DFT results

wurtzite GaN [P63mc], +2.4% biaxial strain in the (11-20) plane / GGA-PBEsol (remark: doubtful) / ⟨σ_∥⟩ (tension positive): 9.085 GPa
cubic Laves phase Au2Pb, (110) plane strained biaxially by +2.4% / GGA-PBEsol / ⟨σ_∥⟩ (tension positive): 2.704 GPa
CuPt-ordered InSb0.5As0.5, +2.4% biaxial strain parallel to (0001), zero out-of-plane strain / GGA-PBEsol / ⟨σ_∥⟩ (tension positive): 2.438 GPa
Fe-Co-Ni compound Fe2CoNi [#123], (001) plane strained biaxially by -0.5% / PW91 (remark: doubtful) / ⟨σ_∥⟩ (tension positive): -0.528 GPa
hcp Cu [P63/mmc], -0.8% biaxial strain in the (0001) plane / PBE+D3(BJ) (remark: doubtful) / ⟨σ_∥⟩ (tension positive): -2.200 GPa
monoclinic hafnium dioxide [#14], (001) plane strained biaxially by -1.5% / GGA-PBEsol / ⟨σ_∥⟩ (tension positive): -6.625 GPa
GeSi2N4 [P21/m], +1.6% biaxial strain in the (001) plane / GGA-PBE / ⟨σ_∥⟩ (tension positive): 6.149 GPa
SnSi2CGe2 [I-4m2], -0.8% biaxial strain in the (001) plane / r²SCAN / ⟨σ_∥⟩ (tension positive): -1.187 GPa
potassium scandium oxide (KScO2) [#166], (0001) plane strained biaxially by +1.6% / GGA-PBE / ⟨σ_∥⟩ (tension positive): 3.928 GPa
W3Ge2Si4 [#8], +2.25% biaxial strain parallel to (100), zero out-of-plane strain / r²SCAN / ⟨σ_∥⟩ (tension positive): 11.42 GPa
barium metasilicate (BaSiO3) [#38], (001) plane strained biaxially by -1% / GGA-PBEsol / ⟨σ_∥⟩ (tension positive): -2.624 GPa
ordered Ge1.5Si1.5N4 [#146], -2.4% biaxial strain parallel to (10-10), zero out-of-plane strain / GGA-PBEsol / ⟨σ_∥⟩ (tension positive): -14.54 GPa
Au-Ag-Sn compound Au3Ag3Sn2 [#38], (001) plane strained biaxially by -2.4% / GGA-PBE / ⟨σ_∥⟩ (tension positive): -1.726 GPa
PtPd2Cd [C2/m], +0.75% biaxial strain in the (100) plane / PET-MAD-S 1.6 (machine-learned potential) / ⟨σ_∥⟩ (tension positive): 1.554 GPa
ordered Hf0.5Zr0.5N [#59], (001) plane strained biaxially by +2% / r²SCAN / ⟨σ_∥⟩ (tension positive): 10.94 GPa
Sb4Te3Se3 [Cm], -2.25% biaxial strain in the (001) plane, other dimensions held / DFT-LDA / ⟨σ_∥⟩ (tension positive): -2.772 GPa
stannite copper cadmium tin selenide [#121], (001) plane strained biaxially by +3% / GGA-PBE (remark: doubtful) / ⟨σ_∥⟩ (tension positive): 1.628 GPa
In2BSbAs2 [Imm2], -2.25% biaxial strain in the (001) plane, other dimensions held / GGA-PBEsol / ⟨σ_∥⟩ (tension positive): -3.691 GPa
SrCaGa2H2F8 [#139], (100) plane strained biaxially by -1% / GGA-PBEsol / ⟨σ_∥⟩ (tension positive): -1.761 GPa
Pb3Ti2SnO9 [P4mm], -2.4% biaxial strain in the (001) plane / r²SCAN / ⟨σ_∥⟩ (tension positive): -0.925 GPa
scandium gallium oxide (ScGaO3) [#161], (0001) plane strained biaxially by -2% / GGA-PBE / ⟨σ_∥⟩ (tension positive): -7.777 GPa
titanium cobalt silicide (TiCoSi) [#189], (0001) plane strained biaxially by +1% / GGA-PBEsol (remark: doubtful) / ⟨σ_∥⟩ (tension positive): 2.695 GPa
Ag-In-Au-Sn compound AgIn4AuSn4 [#5], (010) plane strained biaxially by +2.4% / GGA-PBEsol / ⟨σ_∥⟩ (tension positive): 0.183 GPa
PtZnO2 [P4/nmm], -2.25% biaxial strain in the (001) plane / rev-vdW-DF2 / ⟨σ_∥⟩ (tension positive): -12.35 GPa